crystal & symmetry & theory & remark & relative energy E_rel (reference: F222 structure) [meV per atom] \\
\hline
cubic SnPb & Pm-3m & LDA & doubtful & 1.960 \\